DFT (PBE) gives MgHgZn2Te4 (space group P-4m2) (-2.25% uniaxial strain along [100]) (remark: without LO-TO splitting) a highest-frequency Γ mode without LO–TO splitting of 275 cm⁻¹.
PBE+U predicts that Eu2MgWO6 (space group Fm-3m) has an enthalpy of formation of -3.0 eV/atom.